Computed values

HSE06 predicts that Co₂IrBr₈ (P1̄) has a largest unsigned sphere-projected magnetic moment among cobalt sites of 2.66 μB and a largest unsigned sphere-projected magnetic moment among iridium sites of 0.54 μB. HSE06 gives NiHfAsO₆ (P4₂nm) a largest unsigned sphere-projected magnetic moment among nickel sites of 0.99 μB. HSE06 gives Mn₄O₇F (P2₁) a largest unsigned sphere-projected magnetic moment among manganese sites of 3.19 μB and a largest unsigned sphere-projected magnetic moment among oxygen sites of 0.12 μB. HSE06 gives K₃FeO₃ (C2/m) a largest unsigned sphere-projected magnetic moment among iron sites of 3.69 μB and a largest unsigned sphere-projected magnetic moment among oxygen sites of 0.22 μB. HSE06 predicts that YbSnTeO₆ (P312) has a largest unsigned sphere-projected magnetic moment among ytterbium sites of 0.37 μB. HSE06 predicts that Ag₃IrBr₇ (Cm) has a largest unsigned sphere-projected magnetic moment among bromine sites of 0.18 μB and a largest unsigned sphere-projected magnetic moment among silver sites of 0.14 μB. HSE06 predicts that Ca2RhN2 (I4/mmm) has a largest unsigned sphere-projected magnetic moment among rhodium sites of 0.56 μB. HSE06 predicts that MgMn₄Si₈O₂₂ (P1̄) has a largest unsigned sphere-projected magnetic moment among manganese sites of 4.01 μB. HSE06 gives SrCeScO₄ (Cmc2₁) a largest unsigned sphere-projected magnetic moment among cerium sites of 0.93 μB. HSE06 predicts that Ca₂LaMn₃O₉ (Pnma) has a largest unsigned sphere-projected magnetic moment among manganese sites of 2.98 μB. HSE06 predicts that Na₂LiTiCl₆ (P1) has a largest unsigned sphere-projected magnetic moment among titanium sites of 0.83 μB. HSE06 predicts that Cs₄(O₂)F₃ (C2/c) has a largest unsigned sphere-projected magnetic moment among oxygen sites of 0.31 μB. HSE06 gives VSb2O5 (Pnma) a largest unsigned sphere-projected magnetic moment among vanadium sites of 0.69 μB and a largest unsigned sphere-projected magnetic moment among oxygen sites of 0.10 μB. HSE06 predicts that AlV₃O₆ (C2) has a largest unsigned sphere-projected magnetic moment among vanadium sites of 1.58 μB. HSE06 gives CsBiMn₂Br₈ (R32) a largest unsigned sphere-projected magnetic moment among manganese sites of 4.36 μB. HSE06 predicts that K₃AcOs₂O₉ (P3̄m1) has a largest unsigned sphere-projected magnetic moment among osmium sites of 0.82 μB and a largest unsigned sphere-projected magnetic moment among oxygen sites of 0.16 μB. HSE06 gives Ca₃MnO₄ (Cmmm) a largest unsigned sphere-projected magnetic moment among manganese sites of 4.37 μB. HSE06 predicts that MgTi5O10 (P21/m) has a largest unsigned sphere-projected magnetic moment among titanium sites of 0.65 μB. HSE06 gives Cu₂SbBr₆ (C2/m) a largest unsigned sphere-projected magnetic moment among copper sites of 0.30 μB and a largest unsigned sphere-projected magnetic moment among bromine sites of 0.10 μB. HSE06 gives AgPbH2Cl8 (P-1) a largest unsigned sphere-projected magnetic moment among silver sites of 0.42 μB and a largest unsigned sphere-projected magnetic moment among chlorine sites of 0.12 μB. HSE06 gives α-copper pyrophosphate a largest unsigned sphere-projected magnetic moment among copper sites of 0.79 μB. HSE06 predicts that CsBiFeCl₆ (C2) has a largest unsigned sphere-projected magnetic moment among iron sites of 3.63 μB. HSE06 gives AgCo₂F₆ (P1̄) a largest unsigned sphere-projected magnetic moment among cobalt sites of 2.64 μB and a largest unsigned sphere-projected magnetic moment among silver sites of 0.58 μB. HSE06 predicts that La₄Os₆O₁₉ (I23) has a largest unsigned sphere-projected magnetic moment among osmium sites of 0.71 μB. HSE06 gives Ba₂SrCu₃O₆ (P4/mmm) a largest unsigned sphere-projected magnetic moment among copper sites of 0.57 μB and a largest unsigned sphere-projected magnetic moment among oxygen sites of 0.18 μB. HSE06 predicts that Co(SO4)F (P-1) has a largest unsigned sphere-projected magnetic moment among cobalt sites of 3.16 μB. HSE06 gives BeMoF5 (C2/c) a largest unsigned sphere-projected magnetic moment among molybdenum sites of 1.76 μB. HSE06 predicts that Ca₇NiIr₂O₁₂ (R32) has a largest unsigned sphere-projected magnetic moment among nickel sites of 1.70 μB and a largest unsigned sphere-projected magnetic moment among iridium sites of 0.49 μB. HSE06 predicts that Sr₃Mn₂IrO₉ (P3̄m1) has a largest unsigned sphere-projected magnetic moment among manganese sites of 3.36 μB, a largest unsigned sphere-projected magnetic moment among iridium sites of 1.05 μB and a largest unsigned sphere-projected magnetic moment among oxygen sites of 0.15 μB. HSE06 predicts that IrSi₆₄ (P4̄3m) has a largest unsigned sphere-projected magnetic moment among iridium sites of 0.33 μB. HSE06 predicts that Cu₂RhO₂(SeO₄) (C2/c) has a largest unsigned sphere-projected magnetic moment among copper sites of 0.62 μB. HSE06 predicts that C₁₅H₁₆ClCuN₃O₂ (P1̄) has a largest unsigned sphere-projected magnetic moment among copper sites of 0.71 μB.